* LaMnO4 (space group P21/c, no. 14): r²SCAN+U and HSE06 strongest infrared line 744 cm-1, strongest infrared line's intensity 1014 km/mol, total infrared intensity 5309 km/mol, highest polar longitudinal frequency 912 cm-1
* monoclinic gadolinium molybdate: DFT-r2SCAN highest mode slope 1.1 cm-1/GPa, highest mode Gruneisen parameter 0.09, bulk modulus 74 GPa
* SrZrSi2O7 (space group P21/c): DFT-r2SCAN strongest infrared line 944 cm-1, strongest infrared line's intensity 1891 km/mol, total infrared intensity 10208 km/mol, highest polar longitudinal frequency 1118 cm-1
* matlockite-type strontium bromide fluoride, holes: HSE06 + SOC Seebeck coefficient at 300 K (doping 1e+18 per cm³) 613 μV/K, Seebeck coefficient at 300 K (doping 1e+19 per cm³) 415 μV/K, Seebeck coefficient at 300 K (doping 1e+20 per cm³) 226 μV/K, Seebeck coefficient at 300 K (doping 1e+21 per cm³) 94 μV/K